Calculated properties

| Formula | Case | Theory | Remark | Result |
|---|---|---|---|---|
| amorphous In-Ga-Zn oxide (In:Ga:Zn = 10:1:1) | metal atom (of those within 4 Å) whose 1s level changes most at interstitial H (charge +1) | HSE06 ΔSCF on r2SCAN geometries | not checked against measurements; a learned potential made the glass | Zn 2p ΔBE spread (1σ over the 5 selected sites that are Zn) 0.19 eV |
| non-crystalline In–Ga–Zn oxide with [In]:[Ga]:[Zn] = 1:3:6 | metal atom (of those within 4 Å) whose 1s level changes most at interstitial H (charge +1) | r2SCAN ΔSCF | not checked against measurements; a learned potential made the glass; some sites aren't minima in HSE06; some sites include a lasting rearrangement of the glass | Zn 2p ΔBE spread (1σ over the 10 selected sites that are Zn) 0.42 eV |